Simulation summary

At the DFT (r2SCAN) level, Mo₂AlNi (space group Cmmm) shows a volume of 14.0 A^3/atom.

At the DFT-LDA level, Nb2Ta2GeSi (space group P4mm) shows a ΔH_f of -0.41 eV atom⁻¹.

At the PET-MAD-S 1.6 (machine-learned potential) level, Al₂Se₅ (space group I4/m) (under uniaxial strain of -1% in the [100] direction) shows an energy relative to the unstrained structure of 0.428 meV per atom and a σ (uniaxial, tension positive) of -0.531 GPa.

At the DFT (r2SCAN) level, YNbO₄ (space group P2/c) shows a ΔH_f of -3.47 eV atom⁻¹.